PBEsol run on ZrSiC2 (P3m1, #156), uniaxially strained by +2.4% along [11-20], zero transverse strain (remark: doubtful) finished: electron effective mass m* = 0.28 m0
PBEsol run on AlBN2 (P-4m2, #115) finished: electron effective mass m* = 0.41 m0
RPBE+D3 run on MgZn2O3 (I-4m2, #119), ε_[001] = +4.5%, uniaxial finished: electron effective mass m* = 0.23 m0
mBJ run on KCdP (P4/nmm, #129) finished: electron effective mass m* = 0.33 m0
r²SCAN run on HfNiGe (F-43m, #216), biaxially strained by -2.4% in the (001) plane finished: electron effective mass m* = 0.69 m0
r²SCAN run on rutile-type silicon(IV) oxide finished: electron effective mass m* = 0.44 m0 [experiment: SiO2 (amorphous): electron mass 0.5 m_e (film, tunnelling effective mass, thermally grown thin oxide, Fowler-Nordheim tunnelling)]
GLLB-SC run on ScCuS2 (P3m1, #156) finished: electron effective mass m* = 0.77 m0
PBEsol run on ordered Ga0.5Al0.5Sb (P-4m2, #115), biaxially strained by -1.2% in the (001) plane finished: electron effective mass m* = 0.11 m0
PBEsol+D3(BJ) run on zinc silicon nitride (R3m, #160), biaxially strained by +1.5% in the (0001) plane, cell otherwise fixed finished: electron effective mass m* = 0.20 m0
PBEsol+D3(BJ) run on cubic zinc telluride, biaxially strained by -1.5% in the (110) plane finished: electron effective mass m* = 0.10 m0 [experiment: unstrained ZnTe (F-43m): electron mass 0.12 m_e (average weighted mass)]
revPBE run on ordered CaTe0.5S0.5 (P4/mmm, #123) finished: electron effective mass m* = 0.33 m0
PBEsol run on K3P (Fm-3m) finished: electron effective mass m* = 0.16 m0
BLYP+D3(BJ) run on Na2LiSb (P63mc, #186) finished: electron effective mass m* = 0.13 m0
PBEsol run on KLaO2 (R-3m, #166) finished: electron effective mass m* = 0.82 m0
PBE run on ordered Sc0.5In0.5N (P-4m2, #115) finished: electron effective mass m* = 0.28 m0
PBE run on TiSiC2 (R3m, #160) (remark: doubtful) finished: electron effective mass m* = 0.71 m0
revTPSS run on antifluorite dirubidium selenide, biaxially strained by -1.5% in the (001) plane finished: electron effective mass m* = 0.33 m0
PBE run on ordered Mg0.5Zn0.5O (P-6m2, #187), biaxially strained by -2% in the (0001) plane finished: electron effective mass m* = 0.25 m0
rev-vdW-DF2 run on rock-salt burnt lime, uniaxially strained by +1.6% along [111], zero transverse strain finished: electron effective mass m* = 0.56 m0 [experiment: unstrained CaO (phase not stated): electron mass 0.5 m_e (700 K, Hall mobility)]
PBEsol run on Rb3KCl4 (Pm-3m) finished: electron effective mass m* = 0.43 m0
PBEsol run on ScAlN2 (R3m), +1% uniaxial strain along [1-100] (remark: doubtful) finished: electron effective mass m* = 1.62 m0
PBEsol run on CsLuS2 (R-3m, #166) finished: electron effective mass m* = 0.42 m0
AM05 run on scandium trichloride (Pm-3m, #221) (remark: doubtful) finished: electron effective mass m* = 0.77 m0
PBEsol+D3 run on CsK3I4 (Pm-3m) finished: electron effective mass m* = 0.33 m0
PBEsol run on antifluorite Rb2S (Fm-3m), +2.25% uniaxial strain along [001], other dimensions held finished: electron effective mass m* = 0.34 m0
LDA run on TiSi2C3 (I-4m2, #119) (remark: doubtful) finished: electron effective mass m* = 3.01 m0
PBEsol run on K4BrCl3 (Pm-3m) finished: electron effective mass m* = 0.42 m0
r²SCAN run on CsO3Cl (R3m, #160) finished: electron effective mass m* = 1.40 m0
r²SCAN run on cubic boron monoarsenide (F-43m, #216), biaxially strained by +2.4% in the (111) plane finished: electron effective mass m* = 0.31 m0
PBE run on zinc-blende gallium monophosphide (F-43m, #216), biaxially strained by +1.5% in the (001) plane (remark: doubtful: the k-points may have missed a band edge, or a crossing of bands) finished: electron effective mass m* = 0.32 m0 [experiment: GaP (F-43m): electron mass 0.25 m_e (n-type, cyclotron mass, B along [100], pulsed-field cyclotron resonance)]
mBJ run on cristobalite-type boron arsenate, under an applied pressure of 10 GPa finished: electron effective mass m* = 0.81 m0
SCAN run on ScYN2 (P4/nmm) (remark: doubtful) finished: electron effective mass m* = 0.23 m0